Q: What does r2SCAN meta-GGA give for the HfB2/GaSb(110) contact?
A: The interface energy is 2.05 J/m2.

Task: estimate the r2SCAN+rVV10 result for SnSe(100) (Pnma) covered by trigonal HfTe2(0001) (remark: this method failed a lab check: work of separation).
Answer: ideal work of separation (W_sep) 0.32 J/m2

Q: What does r2SCAN+rVV10 give for cubic LaMg2(111) covered by orthorhombic CuTe(001)?
A: The ideal work of separation (W_sep) is 1.66 J/m2, the minimum atom–atom distance between film and substrate is 2.71 Å and the ΔΦ (CuTe relative to LaMg2) is 1.45 eV.

Task: estimate the r2SCAN with HSE06 band edges result for the Rh/ZnSe(001) contact (remark: this method failed a lab check: a barrier's change between two contacts on one III–V crystal; this method failed a lab check: a barrier's change between two nitrides or other such compounds on Si or Ge).
Answer: n-type Schottky barrier 1.70 eV and p-type Schottky barrier 0.59 eV